Task: estimate the LAK on r²SCAN geometries result for an O atom (bonded to 1 In, 1 Ga and 2 Zn; 3.61 Å from the defect) at interstitial H (charge -1; as H on metal; nearest metals Zn at 1.7 Å, In at 1.9 Å, Zn at 2.9 Å, In at 2.9 Å and In at 3.4 Å) in reduced-density amorphous InGaZnO₄ (ρ = 5.53 g cm⁻³) (remark: such values missed their lab check; a learned potential made the glass; usually not the lowest form at this charge).
Answer: quadrupole coupling C_Q of ¹⁷O -3.42 MHz